{"formula": "Er2CI2", "sg": "P-3m1", "xc": "hybrid DFT (HSE06)", "E_form [eV per atom]": -1.16}
{"formula": "LaAl5", "sg": "P6/mmm", "xc": "r²SCAN+rVV10", "E_form [eV per atom]": -0.28}
{"formula": "Fe2O(PO4)", "sg": "C2/c", "xc": "r²SCAN+U", "E_form [eV per atom]": -2.08}
{"formula": "Na3Co(CO3)(PO4)", "sg": "P21/m", "xc": "r²SCAN+U", "E_form [eV per atom]": -2.12}
{"formula": "AlTa11N12", "sg": "R32", "xc": "DFT (r2SCAN)", "E_form [eV per atom]": -1.21}
{"formula": "hexagonal Mn3Ge", "sg": "P6_3/mmc", "xc": "DFT (r2SCAN)", "E_form [eV per atom]": -0.12}
{"formula": "Rb2LiYI6", "sg": "Fm-3m", "xc": "DFT (r2SCAN)", "E_form [eV per atom]": -1.61}
{"formula": "La24In7BO48", "sg": "Cm", "xc": "r²SCANh", "E_form [eV per atom]": -3.25}
{"formula": "LiPd2Bi2", "sg": "P-6m2", "xc": "DFT (r2SCAN)", "E_form [eV per atom]": -0.31}
{"formula": "CdAs2", "sg": "P-3m1", "observed": "CdAs2 (I4122): formation enthalpy = -4.2 kcal/mol (298 K)", "xc": "r²SCAN+rVV10", "E_form [eV per atom]": 0.08}
{"formula": "SrZn2O3", "sg": "Cmc2_1", "xc": "HSEsol", "E_form [eV per atom]": -2.01}
{"formula": "Ta3Al", "sg": "Pm-3n", "observed": "Ta3Al (phase not stated): formation enthalpy = -37.2 kJ/mol, or -0.0964 eV/atom (298 K, Knudsen effusion mass spectrometry)", "xc": "r²SCAN+rVV10", "E_form [eV per atom]": -0.14}
{"formula": "LaNiCuSi2", "sg": "I-4m2", "xc": "DFT (r2SCAN)", "E_form [eV per atom]": -0.69}
{"formula": "YMnW2O8", "sg": "P2", "xc": "r²SCAN+U", "E_form [eV per atom]": -2.61}
{"formula": "Pd2Cu13", "sg": "P-1", "xc": "DFT (r2SCAN)", "E_form [eV per atom]": -0.04}
{"formula": "Mn3Ga2Al2", "sg": "C2/m", "xc": "DFT (r2SCAN)", "E_form [eV per atom]": -0.23}